Computed values

According to HSE06, Ag2MgSiTe4 [I-42m] ([110] axis strained uniaxially by -1%) has an electron effective mass of 0.16 m_e.

At the r2SCAN+SOC level, Ca2TeF2 [P-3m1] (under biaxial strain of -1% in the (11-20) plane) shows a strain-induced change in total energy of 1.376 meV per atom and a mean in-plane stress (negative in compression) of -1.067 GPa.

According to r2SCAN, AlGa3As3Sb [R3m] (under biaxial strain of -2.4% in the (0001) plane) has a strain-induced change in total energy of 14.66 meV per atom and a mean in-plane stress (negative in compression) of -4.109 GPa.

According to PBEsol, TiV2HfN2 [Pm] (remark: doubtful: the cell's symmetry or starting geometry may have kept it from a lower structure) has a density of states within about 0.2 eV of the Fermi energy of 0.706 states/eV per atom.